Task: estimate the transition-state theory on ωB97M-V//PBE0-D3(BJ) result for the gas-phase reaction MgH2 + NH3 → MgH(NH2) + H2 (remark: not checked against measurements; the barrier from the reactants' complex may be much higher).
Answer: log10 of the reaction frequency per molecule (s⁻¹) in 100 Pa of co-reactant at 200 °C 2.3, log10 of the reaction frequency per molecule (s⁻¹) in 100 Pa of co-reactant at 300 °C 2.6 and log10 of the reaction frequency per molecule (s⁻¹) in 100 Pa of co-reactant at 400 °C 2.9

Task: estimate the RPBE//rev-vdW-DF2 result for the decomposition of surface-bound (CH3)3CNH2 to surface-bound CH3C(CH2)(CH3)NH2 and hydrogen adatom on Ni(111).
Answer: energy barrier for the surface reaction from the adsorbed initial state 1.09 eV and energy of the activated complex relative to the reactant in the gas phase 0.89 eV

Q: What does optB88-vdW on rev-vdW-DF2 geometries give for an ordered monolayer of C6H6O (R-OH → RO* + H*, R = phenyl, H* on a surface anion) on bare α-Al2O3(0001) (2.56 molecules per nm², 1 per cell) (remark: this kind of calculation missed its lab check; such changes were mostly too negative)?
A: The work function shift ΔΦ on coating (vacuum-level step, excluding band bending) is -0.43 eV.

Q: What does HSE06 on r²SCAN geometries give for an In atom (bonded to 5 O; 2.94 Å from the defect) at an O vacancy (charge +2; the missing O was bonded to 2 In and 1 Ga; nearest metals Ga at 2.0 Å, In at 2.0 Å, In at 2.9 Å, In at 3.4 Å and Ga at 3.5 Å) in amorphous indium gallium zinc oxide with an atomic ratio of In:Ga:Zn = 1:2:1 (remark: such values missed their lab check, which had only other elements; a learned potential made the glass; includes a lasting rearrangement of the glass; the sign means little, as η is near 1)?
A: The ¹¹⁵In quadrupolar coupling constant C_Q is 139 MHz.

Task: estimate the optB88-vdW//rev-vdW-DF2 result for SiF3N(CH3)2 adsorbed on the Si-terminated NiSi2(111) surface (remark: the same calculation in rev-vdW-DF2 missed its lab check on binding energies).
Answer: ΔG of adsorption at 200 °C and a pressure of 10 Pa, harmonic adsorbate model 0.68 eV, ΔG of adsorption at 300 °C and a pressure of 10 Pa, harmonic adsorbate model 0.93 eV and ΔG of adsorption at 400 °C and a pressure of 10 Pa, harmonic adsorbate model 1.18 eV

Task: estimate the r2SCAN result for wurtzite AlN with 8.33% Ca and 8.33% Hf on the cation sublattice ((0001) film, +3% biaxial strain, one Al40Ca4Hf4N48 SQS, single-domain) (remark: not checked against measurements).
Answer: elastic stiffness coefficient c11 (Voigt notation) 290 GPa, elastic stiffness coefficient c12 (Voigt notation) 105 GPa, elastic stiffness coefficient c13 (Voigt notation) 109 GPa, elastic stiffness coefficient c33 (Voigt notation) 220 GPa and elastic stiffness coefficient c44 (Voigt notation) 115 GPa

Task: estimate the r2SCAN result for an O atom (bonded to 1 In and 2 Ga; 3.80 Å from the defect) at interstitial H (charge +1; as a hydroxyl; nearest metals Zn at 2.4 Å, Zn at 2.4 Å, Ga at 2.7 Å, In at 2.9 Å and Zn at 3.4 Å) in low-density a-InGaZnO4 (ρ = 4.75 g/cm³) (remark: such values missed their lab check; a learned potential made the glass).
Answer: ¹⁷O QCC (C_Q) 4.56 MHz and quadrupole asymmetry parameter η 0.49

Task: estimate the LAK on r²SCAN geometries result for a Zn atom (bonded to 4 O and 1 H; to 5 O without the defect; 1.87 Å from the defect) at an O vacancy holding two H (charge 0; as two H on metals; the missing O was bonded to 1 In and 3 Zn; nearest metals Zn at 1.9 Å, Zn at 2.1 Å, In at 2.1 Å, Zn at 2.8 Å and Zn at 3.3 Å) in amorphous In-Ga-Zn oxide (In:Ga:Zn = 3:1:1) (remark: such values missed their lab check; a learned potential made the glass).
Answer: ⁶⁷Zn quadrupolar coupling constant C_Q -21.8 MHz